DFT results

| Crystal | Space group | System | Method | Result | measured |
|---|---|---|---|---|---|
| Pb2Pt3Pd3Si | P-62m | - | r2SCAN meta-GGA | density 14.46 g/cm3; energy above the convex hull of competing phases 78 meV per atom; cohesive energy Ec 4.79 eV atom⁻¹; density of states at the Fermi level 0.21 per eV per atom | - |
| VIn5Hg2Rb8Te16 | P-42m | - | r²SCAN+rVV10 | rigidity modulus 12 GPa; modulus of elasticity in tension 31 GPa | - |
| V5GaF24 | P-1 | - | HSE06 hybrid DFT | computed band gap 2.06 eV | - |
| 14H-SiC | - | - | r²SCAN, averaged at 300 K, over all directions | direction-averaged hole mass 1.47 mₑ | SiC (6H, P63mc): hole mass 1 m_e (p-type, Hall measurements) |
| Ga5CoO9 | P-3 | - | r2SCAN meta-GGA | E_f -1.92 eV atom⁻¹ | - |
| cubic perovskite NbBaO3 (100) | Pm-3m | slab: large | r2SCAN meta-GGA | r²SCAN ΔE_ads(H) -0.41 eV | - |
| ferrotapiolite (Ta2FeO6) | - | - | r2SCAN meta-GGA | incompressibility 206 GPa | - |
| orthorhombic perovskite ZrCaO3 (010) | - | - | r2SCAN meta-GGA | surface energy per unit area 1.39 J m-2 | - |
| AlLiSiTeSe3 | P1 | - | derived from HSE06, and from the study of doping limits (r²SCAN+rVV10, against HSE06's band edges) | doping-limit window width 0.97 eV | - |
| Hf3BN (111) | Pnma | - | r2SCAN meta-GGA | WF 3.48 eV | - |
| BaSiSe3 | Pnma | substitutional Ag impurity at the Ba site | the study of a defect (r²SCAN, against HSE06's band edges) | defect formation energy at mid-gap under the most favorable growth conditions 0.23 eV | - |
| In3ScO6 | R-3 | H at an interstitial site | the study of a defect (r²SCAN, against HSE06's band edges) | defect formation energy at mid-gap under the most favorable growth conditions -0.18 eV | - |